Calculated properties

Compound; Symmetry; Functional; Volume per atom [A^3/atom]
Pm8Al3N6; P-3m1; r2SCAN meta-GGA; 18.6
Mo3SClF23; I4mm; optB86b-vdW; 18.2
PbSc7In7SnF48; P1; r2SCAN0; 15.8
YScN2; R-3m; r2SCAN+rVV10; 12.9
Sr2TeS; R-3m; r2SCAN+rVV10; 31.8
ordered In1.5Ga0.5O3; R-3; r2SCAN meta-GGA; 12.2
yttrium zirconate pyrochlore; -; r2SCAN meta-GGA; 13.1
La12Ce4OTe31; Cm; r2SCAN meta-GGA; 32.4
SrMg2Se3; P-3m1; r2SCAN+rVV10; 23.4
TiNb2B6; P6/mmm; r2SCAN meta-GGA; 9.0
Rb4LiSc2CuP4; I222; r2SCAN+rVV10; 25.8
CaMg2AsP; Pnma; r2SCAN meta-GGA; 22.9